DFT results

Calculations on an O atom (bonded to 1 In, 1 Ga and 1 Zn at 1.95 to 2.03 Å) in amorphous InGaZnO4 (defect-free, quenched sample 2) with HSE06 on r2SCAN geometries (remark: such values missed their lab check; a learned potential made the glass; the sign means little, as η is near 1) yield a quadrupole coupling C_Q of ¹⁷O of -5.07 MHz.